{"formula": "FeAlTiO5", "sg": "C2/m", "xc": "r2SCAN+U", "magnetization M [μB/atom]": 0.00}
{"formula": "NaMg₄As₃", "sg": "R3̄m", "xc": "r²SCAN", "shear modulus G [GPa]": 28, "tensile modulus [GPa]": 69.1}
{"formula": "Co2P5O16", "sg": "P2/c", "xc": "r2SCAN+U", "remark": "the magnetic order is undecided", "maximum on-site magnetic moment [μ_B]": 0.22, "saturation magnetisation μ_0M_s [T]": 0.04, "ferromagnetic stabilization energy relative to the lowest competing magnetic order [meV per magnetic atom]": 0.0}
{"formula": "chalcopyrite BeSnP₂", "xc": "HSE", "theoretical minimum direct band gap [eV]": 1.76}
{"formula": "Mn₂Al₅", "sg": "P6₃/mmc", "xc": "PBEsol+DMFT at 600 K with a fixed double counting, paramagnetic", "Eg (DMFT, paramagnetic) [eV]": 0.0, "max. local √⟨m_z²⟩ (DMFT) [μ_B]": 2.41, "maximum persistent local moment μ_loc (one Cartesian component, paramagnetic DMFT) [μ_B]": 1.64}
{"formula": "MgBe2Te3", "sg": "Cc", "xc": "G0W0 with spin-orbit coupling", "theoretical band gap Eg [eV]": 3.09}
{"formula": "spinel MgSc₂Te₄", "xc": "r2SCAN+rVV10", "crystallographic density Dx [g/cm^3]": 4.74, "energy relative to competing phases [meV per atom]": 8, "atomization energy per atom [eV per atom]": 4.21}
{"formula": "Hf₃GaC₂", "sg": "P6₃/mmc", "xc": "r²SCAN", "magnetization M [μB/atom]": 0.00}